[PBE0-D3(BJ)//ωB97X-D3(BJ)] the gas-phase dissociative ionization e⁻ + CuF(dmap) → Cu(dmap)⁺ + F + 2 e⁻, dmap: 1-dimethylamino-2-propoxo (remark: not checked against measurements): thermodynamic threshold energy at 0 K = 11.38 eV